Calculated properties

With r²SCAN, we obtain for Ba3Rh2Au2 [C2/m] a field gradient Vzz (Au) of -25.0 ×10²¹ V/m², a field gradient's asymmetry (Au) of 0.30, a quadrupole coupling size (Au) of 330 MHz and a highest NQR line (Au) of 168 MHz.